DFT results

fluorinated α-Al2O3(0001) with 10.2×10¹⁴ F/cm², reaction Al* + 3 F* + 3 HCl(g) → Al vacancy + AlCl3(g) + 3 HF(g) at a top Al atom (originally bonded to 3 F and 3 O), for a reconstructed variant of the surface, lateral cell area 1.37 nm² by ωB97M-V//r2SCAN+rVV10 (remark: r2SCAN+rVV10 missed its lab check on which materials etch; the starting site has a lower form; the surface has many rebuilt forms, and lower ones may exist) => ΔE_rxn per atom removed (overall reaction) 5.24 eV
isolated slab with 8 metal-atom layers built from bulk ferroelectric Pca21 HfO2 in the (101) orientation, polar c axis, Cl⁻ adsorption on the positive face and H⁺ adsorption on the negative face, 1 of each per 36 Å² surface cell by HSE06 on r2SCAN+rVV10 geometries (remark: not checked against measurements) => specific surface energy (mean of both faces, relative to the crystal and free HCl at 0 K) 1.14 J/m², relative energy ΔE taking the bulk m-phase (P21/c) and isolated HCl at 0 K as zero 396.9 meV per cation, parent bulk phase energy with the monoclinic (P21/c) bulk set to zero 72.4 meV per cation, reaction energy relative to the bare film per pair of charges added to the surfaces, with uptake of HCl (negative if favorable) -3.545 eV
pristine molybdenum (110) substrate, F atom (in F3W; bonded to W, and to Mo of the surface; one of 2 alike) of the adsorbed product of the step WF4* → WF3* + F* (earlier: WF6 dissociates at its bond to F, then the fragment gives F to the face), at a coverage of 0.89/nm² by RPBE ΔSCF on r2SCAN+rVV10 geometries (remark: its lab check passed, but had no case like this; the product may have lower forms) => F 1s binding energy (referenced to the Fermi level, calibrated to one measured line) 684.49 eV
HfO2/SiO2/(110) Si heterostructure, O atom (bonded to 1 Si at 1.62 Å and 1 Hf at 1.95 Å with an angle of 143°; 2.0 Å into the amorphous SiO2 from the SiO2/HfO2 interface nearest the channel's upper face) in a stack by r2SCAN ΔSCF on HSE06 geometries (remark: atoms' shifts narrowly missed their lab check; one small model of the interface) => O 1s BE shift (vs. mean line inside the a-SiO2 on top of the channel) -1.03 eV
aqueous [Fe(C6H4O2)(H2O)4]⁺, octahedral, sextet, ligand bound by 2 phenolic O; ligand, in any protonation state: catecholate by ωB97M-V/SMD//B3LYP-D4 with no outer waters (remark: a ligand is largely a radical, so the oxidation state is only formal) => energy of the highest occupied molecular orbital -7.956 eV, E_LUMO (possibly a diffuse state) -1.573 eV, continuum-model energy of solvation -313.6 kJ mol⁻¹, electric dipole moment with respect to the center of mass 11.04 D
amorphous InGaZnO4 of low density (4.75 g/cm³), H atom (neighbours In at 1.79 Å (which has 5 O); nearest O at 2.59 and 2.78 Å) at interstitial H (charge -1; as H on metal; nearest metals In at 1.8 Å, Ga at 2.8 Å, In at 3.1 Å, In at 3.1 Å and Zn at 3.2 Å) by HSE06 on r2SCAN geometries (remark: such values missed their lab check, which had only other elements; a learned potential made the glass; usually not the lowest form at this charge) => C_Q(²H) 0.047 MHz, asymmetry η_Q of the quadrupole coupling tensor 0.06
gaseous ZrCl4(OH2), name: aquatetrachlorozirconium by ωB97M-V without VV10//ωB97X-D3(BJ) => magnitude of the dipole moment 4.57 D
diamond cubic Si (space group Fd-3m), Au on Si's site, charge +1, spin 1, about Cs symmetry, nucleus: Si with 4 Si at 2.35 to 2.36 Å, 5.95 Å from the atom with the most spin, mean of 2 alike by HSE (remark: the ground state is unsure; the isotropic part lacks core polarization) => ²⁹Si isotropic hf coupling (A_xx + A_yy + A_zz)/3 -7.77 MHz, anisotropic HF interaction constant b for ²⁹Si (defined by A∥ = a + 2b) -2.09 MHz